[MS2] tetragonal Cs2HgPBr6 (P4/mmm, no. 123): density of states N(E) averaged over approximately EF ± 0.2 eV = 0.116 states/eV per atom